Computed values

Within HSE06 hybrid DFT, near-interface H interstitial in nitrided SiO2/4H-SiC on the polar faces (1.5 Å into the amorphous SiO2 from interface 1, the Si face, (0001), of 4H-SiC against nitrided SiO2, bonded to 1 C at charge +2, bonded to 1 C at charge -1) (remark: one site in one model; includes a wider rearrangement of the stack; not converged with the cell's size; this method missed its lab check) is found to have a vertical transition level for charge +1 to 0 above the VBM of 4H-SiC of 2.31 eV, a reorganization energy in the final charge state, q = +1 → 0 of 0.74 eV, a vertical transition level for charge 0 to +1 above the VBM of 4H-SiC of 0.64 eV, a reorganization energy in the final charge state, q = 0 → +1 of 0.93 eV and a ΔQ between the relaxed geometries of charge states +1 and 0 of 1.8 amu^½ Å.